| compound | symmetry | system | theory | remark | result |
|---|---|---|---|---|---|
| ZnO(101̄0) (wurtzite), hydroxylated, with 3.0 terminal OH/nm², 3.0 bridging OH/nm² and 3.0 H₂O/nm² | - | O atom (in CHO2; bonded to C, and to Zn of the surface) of reacted HCOOH (split into CHO2 (on Zn) and H (on O)), coverage 0.75 per nm² | HSE06 ΔSCF on r²SCAN+rVV10 geometries | not checked against measurements; other products may be lower | O 1s binding energy minus that of O bonded to C in gaseous HCOOH -2.34 eV |
| non-crystalline In-Ga oxide of metal composition In:Ga = 1:2 | - | O atom (neighbours Ga at 1.88 Å (which has 4 O), Ga at 1.94 Å (4 O), In at 2.23 Å (6 O), In at 2.31 Å (6 O)), defect-free, quenched sample 3 | HSE06 ΔSCF on r²SCAN geometries | not checked against measurements; a learned potential made the glass | O 1s BE shift vs. mean O BE of the defect-free film 0.74 eV |
| SiO₂ layer on the (11̄00) surface of GaN | - | O atom (bonded to 3 Si at 1.79 to 1.85 Å; 4.3 Å from the defect's centre; 4.5 Å into the amorphous SiO2 from the interface) at an O vacancy (charge +2; 5.5 Å into the amorphous SiO2 from the interface) in a stack | r²SCAN ΔSCF on HSE06 geometries | atoms' shifts narrowly missed their lab check; one small model of the interface | defect-induced shift in the O 1s binding energy of the same atom 3.12 eV |
| La-doped HfO₂/SiO₂/Si(001) | - | O atom (bonded to 2 Si at 1.63 to 1.64 Å with an angle of 142°; 3.8 Å from the defect's centre; 2.0 Å into the amorphous SiO2 from the SiO2/HfO2 interface nearest the channel's lower face) at a Si dangling bond (backed by two Si and one O) with added OH (charge 0; 0.7 Å into the amorphous SiO2 from the Si/SiO2 interface at the channel's lower face) in a stack | r²SCAN ΔSCF on HSE06 geometries | atoms' shifts narrowly missed their lab check; one small model of the interface | defect-induced shift in the O 1s binding energy of the same atom 0.09 eV |
| alpha-tin monoxide | P4/nmm | nearest-neighbor F_O–V_Sn pair, charge -1, atom: O with 3 Sn at 2.10 to 2.12 Å, 2.4 Å from the defect | r²SCAN ΔSCF | such values missed their lab check | ΔBE(O 1s) vs. defect-free bulk -0.63 eV; O 1s initial-state CLS vs. defect-free bulk -0.80 eV; final-state contribution to the O 1s core-level shift relative to the perfect crystal 0.17 eV |
| bare (110)-oriented molybdenum surface | - | O atom (bonded to C) of intact adsorbed Co(CO)3(NO), coverage 0.89 per nm² | r²SCAN ΔSCF on r²SCAN+rVV10 geometries | not checked against measurements; a charge-transfer final state, so the main line may lie higher | O 1s binding energy shift relative to O bonded to C in gas-phase Co(CO)₃(NO) (work function of the adsorbate-free surface added) -3.02 eV; electronic relaxation part of the work-function-corrected oxygen 1s XPS shift vs. O attached to C in Co(CO)₃(NO) vapour (Φ of the adsorbate-free surface added) -2.41 eV |
| SiO₂/Si₀.₇₅Ge₀.₂₅(001) system with the in-plane lattice parameter fixed to that of Si | - | O atom (bonded to 2 Si at 1.60 to 1.64 Å with an angle of 150°; 3.0 Å from the defect's centre; 4.2 Å into the amorphous SiO2 from the interface) at interstitial H (charge -1; 4.5 Å into the amorphous SiO2 from the interface) in a stack | r²SCAN ΔSCF on HSE06 geometries | atoms' shifts narrowly missed their lab check; one small model of the interface; the alloy is an ordered stand-in | oxygen 1s binding energy minus its average over the interior of the amorphous SiO₂ lacking the defect -1.08 eV |
| Al₂O₃ (amorphous) on In₂O₃(001) (bixbyite) | - | O atom (bonded to 3 Al at 1.73 to 1.90 Å; 2.2 Å from the defect's centre; 2.4 Å into the amorphous Al2O3 from the interface) at an O vacancy (charge 0; 1.9 Å into the amorphous Al2O3 from the interface) in a stack | HSE06 ΔSCF | atoms' shifts narrowly missed their lab check; one small model of the interface | defect-induced shift in the O 1s binding energy of the same atom -0.19 eV |
| fluorinated m-HfO₂(1̄11) slab with 18.3 F atoms per nm² of surface | - | O atom (bonded to H and O) of intact adsorbed H2O2, coverage 0.76 per nm² | r²SCAN ΔSCF on r²SCAN+rVV10 geometries | not checked against measurements; the surface is metastable, as it has a lower form; a bond of the surface opens; less sure, as electrons probably drifted into a level that the hole pulls down | O 1s binding energy shift relative to the O atom bonded to H and O in gas-phase H₂O₂ 0.57 eV; final-state contribution to the O 1s core-level shift vs. gas-phase H₂O₂ O bonded to H and O -1.79 eV |
| non-crystalline In-Ga oxide of metal composition In:Ga = 2:1 | - | O atom (neighbours In at 2.03 Å (which has 6 O), In at 2.07 Å (5 O), In at 2.15 Å (6 O); 2.72 Å from the defect) at an O vacancy holding one H (charge +1; as H on metal; the missing O was bonded to 2 In and 2 Ga; nearest metals Ga at 1.8 Å, Ga at 2.6 Å, In at 2.7 Å, Ga at 3.5 Å and Ga at 3.5 Å) | HSE06 ΔSCF on r²SCAN geometries | not checked against measurements; a learned potential made the glass; includes a lasting rearrangement of the glass; without the cell's charged background, about 0.2 eV higher per unit of positive charge | O 1s BE shift vs. mean O BE of the defect-free film -0.37 eV |
| amorphous HfO₂ capacitor with TiN(111) electrodes and 5.2 excess O atoms per nm² | - | O atom (bonded to 3 Hf at 2.03 to 2.11 Å; 3.6 Å into the amorphous HfO2 from the electrode's outer plane) in a stack | LAK ΔSCF on r²SCAN geometries | atoms' shifts narrowly missed their lab check; one small model of the interface; the stack has a lower, rebuilt form; the shift's zero is unsure by a few tenths of an eV | O 1s peak shift toward higher binding energy from the average position in a-HfO₂ at 3 to 5.5 Å from the metal surface -0.14 eV |
| amorphous HfO₂ film on amorphous SiO₂ | - | O atom (bonded to 2 Si at 1.71 to 1.72 Å and 1 Hf at 2.32 Å; 6.2 Å from the defect's centre; 1.4 Å into the amorphous SiO2 from the interface) at interstitial H (charge +1; 1.3 Å into the amorphous HfO2 from the interface) in a stack | PBEsol ΔSCF on HSE06 geometries | atoms' shifts narrowly missed their lab check; one small model of the interface; includes a wider rearrangement of the stack; includes this model's interface dipole | oxygen 1s binding energy minus its average over the interior of the amorphous HfO₂ lacking the defect 2.30 eV; oxygen 1s chemical shift excluding final-state screening, referred to the average photoemission line inside the amorphous HfO₂ film without the defect 1.42 eV; final-state term in ΔEB(O 1s), taking the interior mean of the defect-free amorphous HfO₂ as zero 0.88 eV |
| amorphous Al₂O₃ on (2̄01) β-Ga₂O₃ | - | O atom (bonded to 3 Al at 1.80 to 1.88 Å; 2.7 Å from the defect's centre; 1.4 Å into the amorphous Al2O3 from the interface) at an O vacancy with added 2 F (charge 0; 0.9 Å into the amorphous Al2O3 from the interface) in a stack | r²SCAN ΔSCF on HSE06 geometries | atoms' shifts narrowly missed their lab check; one small model of the interface; the glass has partly ordered | defect-induced shift in the O 1s binding energy of the same atom -0.34 eV |
| m-zirconia | - | nearest-neighbor Sr_Zr–V_O pair, charge 0, on the O site with 3 Zr at 2.05 to 2.16 Å, atom: O with 2 Zr at 1.96 to 2.07 Å and 1 Sr at 2.28 Å, 2.3 Å from the defect | PBEsol ΔSCF on r²SCAN geometries | such values missed their lab check | ΔEB(O 1s) relative to the same site in the perfect lattice -0.56 eV; O 1s XPS chemical shift vs. the mean of all oxygen sites in the defect-free crystal -0.78 eV |
| α-cristobalite SiO₂(101) surface with 4.9 single silanol groups per nm² | - | O atom (in C2H6O2Sb; bonded to C and Sb; accepting an H bond from O) of the adsorbed product of the step O-Sb(OEt)2* + H2O → O-Sb(OH)(OEt)* + EtOH (earlier: Sb(OEt)3 binds at O-H and loses OEt as EtOH), coverage 0.61 per nm² | PBEsol ΔSCF on r²SCAN+rVV10 geometries | not checked against measurements; the product may have lower forms; less sure, as electrons probably drifted into a level that the hole pulls down | core-level O 1s binding-energy shift (relative to O bonded to C and Sb in gaseous Sb(OEt)3) 0.68 eV |
| rhombohedral perovskite lanthanum aluminate | - | nearest-neighbor Si_Al–V_La pair, charge -2, atom: O with 1 Si at 1.79 Å, 1 Al at 1.96 Å and 3 La at 2.52 to 2.75 Å, 1.8 Å from the defect | r²SCAN ΔSCF | such values missed their lab check | ΔBE(O 1s) vs. defect-free bulk 0.07 eV; O 1s initial-state CLS vs. defect-free bulk -0.02 eV; final-state contribution to the O 1s core-level shift relative to the perfect crystal 0.09 eV |